Crystal; System; Method; Energy difference ΔE with respect to the unstrained lattice [meV atom⁻¹]; avg. in-plane stress (+ = tension) [GPa]
face-centered cubic platinum; biaxially strained by +0.5% in the (110) plane; GFN1-xTB (tight binding); -0.539; -0.497